Computed values

Within WC, a two-dimensional structure of Sn5GeS6 (remark: doubtful: it includes the strain energy of another functional's geometry) is found to have a formation energy of -0.4 eV/atom. cubic Rb3Bi in #225 was studied in MS-PBEl (remark: doubtful: it includes the strain energy of another functional's geometry), where its formation energy equals -0.3 eV/atom. Within vdW-DF-cx, Zn3P2O8 in #2 (remark: doubtful: it includes the strain energy of another functional's geometry) is found to have a formation energy of -2.1 eV/atom. As measured, Zn3P2O8 (phase not stated) has a formation enthalpy of -2892 kJ/mol (298 K). Within SevenNet-l3i5 (machine-learned potential), Ba4Mg4As3PO2 in Amm2 is found to have a formation energy of -1.4 eV/atom. Sr2IrGe in #160 was studied in r²SCAN+rVV10+SOC (remark: doubtful: it includes the strain energy of another functional's geometry), where its formation energy equals -0.5 eV/atom. Mo4Cr5 in #139 was studied in DFT-LDA (remark: doubtful: it includes the strain energy of another functional's geometry), where its formation energy equals 0.1 eV/atom. Within SevenNet-0+D3(BJ) (machine-learned potential), a two-dimensional structure of As2OS2 in #1 (layer count 1) is found to have a formation energy of -0.4 eV/atom. CsRh2As2 in #139 was studied in SCAN+rVV10 (remark: doubtful: it includes the strain energy of another functional's geometry), where its formation energy equals -0.8 eV/atom. Mg3La2Zn3 in #160 was studied in SG4 (remark: doubtful: it includes the strain energy of another functional's geometry), where its formation energy equals -0.2 eV/atom. Within r²SCAN+D3(BJ), NaAgTeI6 in R3 is found to have a formation energy of -0.7 eV/atom. Within hybrid DFT (HSE06), CrTaC2 in P4/mmm (remark: doubtful: it includes the strain energy of another functional's geometry) is found to have a formation energy of -0.3 eV/atom. Ta3Nb4N7 in #156 was studied in vdW-DF3-opt1, where its formation energy equals -1.4 eV/atom. Pt4NiAl5 in #65 was studied in hybrid DFT (HSE06), where its formation energy equals -1.0 eV/atom. Within DFT (PBEsol), Au4Ag3CdIn in #8 is found to have a formation energy of -0.1 eV/atom. Within AM05, Mg4Au3Bi in #166 (remark: doubtful: it includes the strain energy of another functional's geometry) is found to have a formation energy of -0.4 eV/atom. Sr2PdGa3 in P-6m2 was studied in DFT (PBEsol), where its formation energy equals -0.6 eV/atom. Pt6Ga8Si in #148 was studied in hybrid DFT (HSE06) (remark: doubtful: it includes the strain energy of another functional's geometry), where its formation energy equals -0.7 eV/atom. Sr2PdO4 in #55 was studied in DFT (PBEsol), where its formation energy equals -1.9 eV/atom. Ta4Mn in #87 was studied in hybrid DFT (HSE06) (remark: doubtful: it includes the strain energy of another functional's geometry), where its formation energy equals 0.2 eV/atom. Within r²SCAN+D3(BJ), WMoSeTe3 in #6 is found to have a formation energy of -0.3 eV/atom. Within DFT (r2SCAN), ZrSnGeSiO8 in #6 is found to have a formation energy of -2.4 eV/atom. Within DFT (r2SCAN), CdHg3Sn2Si2P8 in #5 is found to have a formation energy of -0.1 eV/atom. Ga2AlP2Sb in #44 was studied in DFT-LDA (remark: doubtful: it includes the strain energy of another functional's geometry), where its formation energy equals -0.3 eV/atom. Mg3Sc4Al in #123 was studied in DFT (PBEsol), where its formation energy equals -0.1 eV/atom. HfTiNb2Co2Si4 in Cm was studied in DFT (PBEsol), where its formation energy equals -0.8 eV/atom. Within r²SCAN+SOC, Ca3PbCu4As4F4 in I4mm (remark: doubtful: it includes the strain energy of another functional's geometry) is found to have a formation energy of -1.7 eV/atom. Cd2Zn2Se3Te in Pm was studied in DFT (PBEsol), where its formation energy equals -0.5 eV/atom. BaMgAsF in #129 was studied in SevenNet-l3i5+D3(BJ) (machine-learned potential), where its formation energy equals -2.1 eV/atom. Within hybrid DFT (HSE06), RbAu2AsS4 in #23 is found to have a formation energy of -0.4 eV/atom. Within DFT (r2SCAN), MgSc5CuNi5 in #8 is found to have a formation energy of -0.4 eV/atom. Ta4Ga2N in #55 was studied in rev-vdW-DF2 (remark: doubtful: it includes the strain energy of another functional's geometry), where its formation energy equals -0.5 eV/atom. BaPt2GeBi in P21/m was studied in DFT (r2SCAN), where its formation energy equals -0.7 eV/atom.